## bare tetragonal SrTiO3(001), TiO2-ended, ordered monolayer of the thiol C18H38S (R-SH → RS* + H*, R = octadecyl, H* on a surface anion), 3.3 molecules per nm², 1 per cell
rev-vdW-DF2 results
remark: this kind of calculation missed its lab check; such tilts were far too large
chain tilt θ_t away from the perpendicular to the surface: 54 °

## bare tetragonal W2N(001), of the β-Mo2N type, ordered monolayer of the thiol C12H26S (R-SH → RS* + ½ H2, R = dodecyl), 5.46 molecules per nm², 1 per cell
rev-vdW-DF2 results
remark: this kind of calculation missed its lab check; such tilts were far too large
chain tilt θ_t away from the perpendicular to the surface: 23 °